{"formula": "fluorinated α-Al2O3(0001), θ(F) = 10.2 nm⁻²", "case": "reaction Al(dmae)2* + F* + Hdmae(g) → Al(dmae)3* + HF(g) (dmae = 2-dimethylaminoethoxide) at a top Al atom (originally bonded to 3 F and 3 O), surface: rebuilt, cell area: 1.37 nm²", "xc": "RPBE//r2SCAN+rVV10", "remark": "not checked against measurements; the surface has many rebuilt forms, and lower ones may exist", "ligand-uptake reaction energy [eV]": 1.43}
{"formula": "freestanding (101)-oriented nonpolar Pbcn Hf0.5Zr0.5O2 thin film with a thickness of 12 cation layers", "case": "indexed with a = 4.9 Å, b = 5.7 Å, c = 5.2 Å, alternating Hf/Zr layers, no adsorbates", "xc": "PBEsol on r2SCAN+rVV10 geometries", "remark": "not checked against measurements; it may have no barrier to the lower form; only metastable", "specific surface energy (mean of both faces) [J/m^2]": 1.44, "relative energy ΔE referenced to monoclinic P21/c bulk [meV per cation]": 452.7, "magnitude of the vacuum potential step across the slab [eV]": 0.06}
{"formula": "hydroxylated monoclinic ZrO2(001), with 7.5 bridging OH per nm², after replacing 1.9 OH per nm² by Br", "case": "1.07 nm² surface cell", "xc": "r2SCAN+rVV10", "mean net atomic charge (Bader) before modification, surface Zr that gains 1 added Br neighbours [e]": 2.66, "mean Bader charge of surface Zr bonded to 1 added Br, after modification [e]": 2.64, "average initial length of the Zr–O back bonds left unbroken by the modification, for surface Zr atoms that bond to 1 added Br [angstrom]": 2.129, "mean Zr–O back-bond length after modification, intact back bonds of surface Zr bonded to 1 added Br [angstrom]": 2.136}
{"formula": "excess Sb atom in non-crystalline Zr41Si11N48", "case": "initially placed in the largest voids and relaxed, averaged over sites", "xc": "r2SCAN meta-GGA", "remark": "not checked against measurements; a learned potential made the glass", "insertion energy relative to bulk Sb [eV]": 0.78}
{"formula": "gas-phase dissociative ionization e⁻ + TeMe(SMe) → TeMe + SMe⁺ (rearranged) + 2 e⁻", "xc": "r2SCAN-D4//ωB97X-D3(BJ)", "remark": "not checked against measurements", "thermodynamic threshold energy at 0 K [eV]": 10.07}
{"formula": "diamond (C)", "case": "Be-vacancy complex (VC–BeC), minimum-energy configuration at every charge state", "xc": "HSE06 hybrid DFT", "lowest diagonal component of the elastic dipole tensor in its principal axes, for charge state -2 and a Fermi level at the valence band edge (positive if it swells the crystal) [eV]": -12.7, "elastic dipole tensor, middle principal component, q = -2, EF at VBM, positive if the defect expands the lattice [eV]": 14.3, "highest principal component of the elastic dipole tensor, P_max (charge state -2, Fermi level at the valence band maximum, positive for expansion of the host) [eV]": 14.3}
{"formula": "N vacancy near the interface of SiO2 on the polar faces of Al0.25Ga0.75N", "case": "0.7 Å into the Al0.25Ga0.75N from interface 2, the N face, (000-1), of Al0.25Ga0.75N against SiO2, at a site bonded to 1 Al + 2 Ga + 1 Si", "xc": "TASK", "remark": "one site in one model; the defect moves or rebonds away from this site; includes a wider rearrangement of the stack; its rebonding leaves an atom further out short of a bond; the same calculation in HSE06 missed its lab check", "U_eff (q = +2) [eV]": -1.41, "U_eff (q = +1) [eV]": 2.80}
{"formula": "bare GaAs(110)", "case": "surface As atom (bonded to 3 Ga, and to Si of the adsorbate; 0.3 Å below the adsorbate-free surface's top heavy atom) beside the adsorbed product of the step Si2Cl6 → SiCl3* + SiCl3* (SiCl3 = trichlorosilyl), coverage 0.74 per nm²", "xc": "r2SCAN ΔSCF on r2SCAN+rVV10 geometries", "remark": "its lab check passed, but had no case like this; the product may have lower forms", "EB(As 3d5/2) − EB(substrate As 3d5/2) [eV]": 0.74, "initial-state contribution to the substrate-referenced arsenic 3d5/2 binding-energy shift [eV]": 0.54, "As 3d5/2 core-level shift from the substrate line (final-state part only) [eV]": 0.20}
{"formula": "reaction MoH2Cp2* + H* → MoHCp2* + H2* on Mo(321) precovered with 10.8 H per nm²", "case": "surface cell area 1.67 nm²", "xc": "harmonic transition-state theory on RPBE//rev-vdW-DF2", "remark": "an adsorbate's ring lies on the surface, and has nearly left its metal; the barrier may be too high, as the path starts above the reactants' lowest state; may be too fast, as any rise to the separated fragments isn't counted", "log10 of the forward rate constant in site⁻¹ s⁻¹ at 200 °C and unit coverages": -9.6, "log10 of the forward rate constant in site⁻¹ s⁻¹ at 300 °C and unit coverages": -5.6, "log10 of the forward rate constant in site⁻¹ s⁻¹ at 400 °C and unit coverages": -2.8}
{"formula": "hydroxylated hexagonal La2O3(0001) (10.0 OH/nm²)", "case": "Cl atom (bonded to La of the surface; accepting 4 H bonds from O; one of 2 alike) of reacted SiH2Cl2 (split into SiH2 (on O) and 2 × Cl (on La)), θ = 0.83 nm⁻²", "xc": "HSE06 ΔSCF on r2SCAN+rVV10 geometries", "remark": "its lab check passed, but had no case like this; one of several forms of this termination; the surface is metastable, as it has a lower form; other products may be lower; a little less sure, as it converged slowly", "Cl 2p3/2 binding energy (referenced to the vacuum level of the adsorbate-free surface, calibrated to one measured line) [eV]": 201.81}
{"formula": "Zn diffusion along the Σ5 (210)[001] symmetric tilt grain boundary in fcc Rh", "xc": "DFT (PBEsol)", "remark": "the same calculation in r2SCAN missed its lab check", "excess energy of Zn on a substitutional site over the most favorable Zn configuration there [eV]": 0.00, "energy of the Zn_Rh–V_Rh pair relative to the most stable Zn state there [eV]": 1.17, "energy difference between the Zn interstitial or interstitialcy and the most stable state of Zn there [eV]": 0.57}
{"formula": "Ru(0001), with a quarter layer of O in hcp hollows (2×2)", "case": "band of the bend of CH bonded to two C and Pt (mixed with the C-C stretch of CH bonded to two C and Pt; the 3rd highest in wavenumber of 5 such; 3 modes per cell) at the reacting site after the step Pt(MeCp)Me3 → C9H15Pt* + H* (Pt(MeCp)Me3 dissociates at a C-H bond of the ring's methyl), cell area 1.0 nm²", "xc": "DFT (PBEsol)", "remark": "not checked against measurements; the product may have lower forms", "IIR per cell (E ⊥ surface) [km/mol]": 9.3}
{"formula": "4H-SiC", "sg": "P63mc", "case": "Nb on Si's site, 4H polytype, charge 0, spin 1/2, on the quasi-cubic site of Si, about C1 symmetry, nucleus: Nb with 4 C at 2.02 to 2.12 Å, part of the defect and with the most spin", "xc": "PBEsol on HSE06 geometries", "remark": "not fully relaxed", "spin density integrated over the atom's Voronoi cell [electrons]": 0.580}
{"formula": "the product complex of the gas-phase ligand exchange Cu(dmap)2 + Zn(C2H5)2 → Cu(C2H5)(dmap) + Zn(C2H5)(dmap)", "case": "doublet; dmap: 1-dimethylamino-2-propoxide", "xc": "PBE0-D3(BJ)//ωB97X-D3(BJ)", "remark": "not checked against measurements", "enthalpy minus the summed enthalpies of the isolated reactants, all at 298 K [kJ/mol]": -111.9}
{"formula": "initially bare Si-Co-Si-trilayer-terminated CoSi2(111) after adsorption of 16.4 S per nm²", "case": "removal of one surface atom as Co(g), 1.10 nm² surface cell", "xc": "RPBE//r2SCAN+rVV10", "remark": "not checked against measurements; a rebuilt layer, which a real surface needn't reach; an upper bound", "ΔE_rem (minimum over sites found, any ligands supplied by the surface) [eV]": 4.92}
{"formula": "Pd(111) (clean surface)", "case": "C atom (bonded to 2 H, C and S) of intact adsorbed EtSH, θ = 0.95 nm⁻²", "xc": "RPBE ΔSCF on r2SCAN+rVV10 geometries", "remark": "not checked against measurements", "core-level C 1s binding-energy shift (relative to C bonded to 2 H, C and S in gaseous EtSH, after adding the adsorbate-free surface's work function) [eV]": -1.46}
{"formula": "amorphous Si2N2O", "case": "reaction Si-O + CH3OH → Si-OCH3 + H-O of one molecule with one Si-O bond, at one 1.64 Å bond picked as typical, with the attacked Si bonded to 1 O and 3 N, and the leaving O to 2 Si at an angle of 128° to the bond", "xc": "r2SCAN on r2SCAN+rVV10 geometries", "remark": "not checked against measurements; a learned potential made the glass; other bonds change too", "encounter complex energy relative to the infinitely separated molecule and glass [eV]": 0.95}
{"formula": "amorphous Al2O3 capacitor with W(110) electrodes and 6.2 excess O atoms per nm²", "case": "O atom (bonded to 3 Al at 1.73 to 1.82 Å; 2.8 Å from the defect's centre; 3.3 Å into the amorphous Al2O3 from the electrode's outer plane) at N on O's site (1.2 Å outside the electrode's outer plane) in a stack", "xc": "LAK ΔSCF on r2SCAN geometries", "remark": "atoms' shifts narrowly missed their lab check; one small model of the interface; the stack has a lower, rebuilt form", "O 1s binding energy shift with respect to the same atom without the defect [eV]": -0.19}
{"formula": "Al2O3 on As-terminated In0.5Ga0.5As(001)", "case": "As atom (bonded to 1 Ga at 2.42 Å, 1 Al at 2.57 Å and 1 In at 2.69 Å; 4.2 Å from the defect's centre; 0.6 Å into the In0.5Ga0.5As from the interface) at an As dangling bond (backed by one As, one Ga and one In) with O in place of the As (charge -2; 1.6 Å into the In0.5Ga0.5As from the interface) in a stack", "xc": "HSE06 ΔSCF", "remark": "atoms' shifts narrowly missed their lab check; one small model of the interface; the alloy is an ordered stand-in; includes a wider rearrangement of the stack", "As 3d binding energy shift with respect to the same atom without the defect [eV]": -1.16}
{"formula": "hydroxylated In2O3 (bixbyite) (111), 3.4 bridging OH/nm^2", "case": "reaction O-H* + ZrCp(NMe2)3 → O-Zr(C5H5)(NMe2)2* + HNMe2 (first ligand exchange), 1.78 nm² surface cell", "xc": "r2SCAN+rVV10", "transition-state Bader charge of the reacting H atom [e]": 0.57, "transition-state Bader charge of the reacting Zr atom [e]": 2.37, "transition-state Bader charge of the reacting N atom [e]": -1.18}
{"formula": "rhombohedral LaAlO3", "sg": "R-3c", "case": "interstitial H, net spin 1 μB at charge 0 and 0 μB at charge -1", "xc": "r2SCAN + one-dimensional multiphonon theory with HSE06 coupling", "remark": "one charge is never the lowest (negative U); one vibration describes it poorly; such values missed their lab check badly, and real capture can be far faster", "direct multiphonon electron capture cross-section at 300 K, charge state 0 [cm²]": 1.4e-14}
{"formula": "rhombohedral Bi2Se3", "sg": "R-3m", "case": "H on Se's site, on the 6c site with 3 Bi neighbours at a mean 2.85 Å, in the growth that favours it most, with chemical potentials relative to the elements of -0.71 eV for H and -0.73 eV for Se", "xc": "r2SCAN+rVV10 with HSE06 band edges", "remark": "not checked against measurements", "energy of formation for net charge +1 with the electron chemical potential at the VBM [eV]": 1.43, "energy of formation for net charge -1 with the electron chemical potential at the VBM [eV]": 3.15, "ΔHf (EF = E_VBM + Eg/2) [eV]": 1.83}
{"formula": "polar o-phase (Pca21) HfO2 (011) film with 8 layers of metal ions and vacuum on both sides", "case": "c-axis polarization, substitution of 2 F for one O on both sides of the slab (3 per side, cell area 37 Å²)", "xc": "one-shot HSE06 on r2SCAN+rVV10 orbitals and geometries", "remark": "not checked against measurements; the k-mesh can miss a band edge", "electron affinity from the bulk CBM at the positive polar surface [eV]": 3.50}
{"formula": "c-BN", "case": "H–vacancy defect pair (H_i–V_B), charge 0, spin 1, about C3v symmetry, nucleus: N with 1 H at 1.02 Å and 3 B at 1.55 Å, 2.76 Å from the atom with the most spin", "xc": "HSE06 hybrid DFT", "l = 1 component of the spin population in the atom's PAW sphere [electrons]": 0.001}